Simulation summary

According to r²SCAN+U, Sc2Ti3IrO12 (P321) (remark: the magnetic order is undecided) has a magnetic moment per atom of 0.06 μB per atom.
At the r²SCAN+DMFT at 600 K with a fixed double counting, paramagnetic level, Fe3CoAl4 (I4/mmm) (double counting: fixed, bands: r2scan, kelvin: 600) shows a DMFT spectral gap in the paramagnetic state of 0.0 eV, a maximum persistent local moment μ_loc (one Cartesian component, paramagnetic DMFT) of 0.63 μB and a largest unscreened (instantaneous) local moment along one axis within DMFT of 1.71 μB.
According to r²SCAN+U, dysprosium orthochromite (R3c) has a ΔHf of -3.20 eV per atom.
According to r²SCAN+rVV10, Mg7Rh4Sb7 (R3) (spin-restricted) has a volume per atom of 22.3 Å3/atom.
At the r2SCAN meta-GGA level, Ba2AgAu6 (Amm2) shows a volume per atom of 25.5 Å3/atom.
At the r²SCAN+rVV10 level, HfGe4Bi5 (P2/m) shows a volume per atom of 28.6 Å3/atom.
According to AFQMC on cohesion (with the RPA's size correction), MgBeTe2 (P3m1) has an atomisation energy per atom calculated with AFQMC of 3.11 eV per atom and a correlation share of E_coh of 38 %.
According to r2SCAN meta-GGA, Mn3Be (Fm-3m) has a maximum local moment m_max of 3.61 μB, a μ0M of 0.87 T and a modulus of the electron spin polarization P(EF) of 2 %.
At the rev-vdW-DF2 level, B6C2F12 (R-3) shows a magnetic moment per atom of 0.00 μB per atom.
According to r²SCAN+U, CuO (C2/c) has a calculated minimum direct band gap of 1.71 eV.
At the r2SCAN meta-GGA level, FeCoP (Pnma) shows a bulk modulus K of 192 GPa.
At the r2SCAN meta-GGA level, La4SbO4I (P2/m) shows an ion-clamped dielectric constant (r²SCAN) of 6.70.
According to r²SCAN+U+rVV10, NiMo2O7 (C2) has a maximum local moment m_max of 1.67 μB, a μ0M of 0.00 T and an energetic preference for ferromagnetism over the lowest-lying alternative ordering of -14 meV per magnetic atom.
According to r²SCAN+rVV10, Y2MnBBi (Cm) has a ρ of 6.91 g/cm3, a formation energy ΔEcp relative to the most competing phases of 100 meV/atom, an energy of cohesion of 4.79 eV per atom and a density of states at the Fermi energy of 0.47 per eV per atom.
At the r²SCAN+rVV10 level, Sn2O4Se (P21) shows a volume per atom of 14.8 Å3/atom.
According to r²SCAN+rVV10, L11 silver antimony ditelluride has a calculated band gap of 0.00 eV. In experiments on AgSbTe2 (Fm-3m), the band gap is 0.01 eV (very narrow gap, indirect).
According to r2SCAN meta-GGA, Ni2NbSi (Pmn21) has a ρ of 7.86 g/cm3, a formation energy ΔEcp relative to the most competing phases of 76 meV/atom, an energy of cohesion of 5.66 eV per atom and a density of states at the Fermi energy of 0.61 per eV per atom.
According to r2SCAN meta-GGA, indium orthovanadate (Pban) has a ρ of 5.86 g/cm3, a formation energy ΔEcp relative to the most competing phases of 110 meV/atom and an energy of cohesion of 5.24 eV per atom. As measured, InVO4 (phase not stated) has a density of 4.61 g/cm³ (crystalline phase).
At the HSE06 hybrid DFT level, BaMn2SbP (I4mm) shows a calculated band gap of 0.82 eV.
According to r²SCAN+U, CoMnIn2O6 (Pm) has a volume per atom of 11.5 Å3/atom.
According to PBEsol+DMFT at 600 K with a fixed double counting, Co9Ge4B2 (I-42m) has a proportion of states on the magnetic ions at the poorer edge of the DMFT band gap, defined as 0 if the gap is absent or set by a broad band of 0.00 %.
According to r2SCAN meta-GGA, BiCd2AuS4 (Cmmm) has a ΔHf of -0.40 eV per atom.
At the r2SCAN meta-GGA level, Ru2IrO5 (C2/c) shows a ρ of 9.16 g/cm3, a formation energy ΔEcp relative to the most competing phases of 163 meV/atom, an energy of cohesion of 5.16 eV per atom and a density of states at the Fermi energy of 0.48 per eV per atom.
At the r2SCAN meta-GGA level, Zn2Ga3Ge5 (I4/mmm) shows a calculated band gap of 0.00 eV.
At the r2SCAN meta-GGA level, Cr3Mn3In2 (P4/mmm) shows a magnetic moment per atom of 1.01 μB per atom.
According to r2SCAN meta-GGA, Co2CuGa4 (P4/mmm) has a maximum local moment m_max of 0.82 μB, a μ0M of 0.00 T, a modulus of the electron spin polarization P(EF) of 0.00 % and an energetic preference for ferromagnetism over the lowest-lying alternative ordering of -13 meV per magnetic atom.
At the r2SCAN meta-GGA level, Sc3NbN4 (R-3m) shows a magnetic moment per atom of 0.00 μB per atom.
At the PBEsol+DMFT at 600 K with a fixed double counting, paramagnetic level, NiPd2 (P-3m1) (double counting: fixed, kelvin: 600) shows a DMFT spectral gap in the paramagnetic state of 0.0 eV, a ratio of the DMFT effective mass to the band mass of 1.90, a Sommerfeld constant per formula unit calculated within DMFT of 32.0 mJ/(mol K²), a maximum persistent local moment μ_loc (one Cartesian component, paramagnetic DMFT) of 0.70 μB and a largest unscreened (instantaneous) local moment along one axis within DMFT of 1.08 μB.
At the r²SCAN+rVV10 level, Ru3S5F2 (Cmcm) shows a ρ of 5.34 g/cm3, a formation energy ΔEcp relative to the most competing phases of 280 meV/atom and an energy of cohesion of 4.49 eV per atom.
At the r2SCAN meta-GGA level, Ta6PdC5 (P63/mmc) shows a ρ of 14.26 g/cm3, a formation energy ΔEcp relative to the most competing phases of 41 meV/atom, an energy of cohesion of 8.13 eV per atom and a density of states at the Fermi energy of 0.27 per eV per atom.
At the r2SCAN meta-GGA level, the (112) surface of Mn2Be (I4/mcm) shows a work function Φ of 4.28 eV.
According to r²SCAN, by a search for non-collinear orders, CaMn3O4 (I-42m) has a net magnetic moment (non-collinear calculation) of 0.65 μB per formula unit.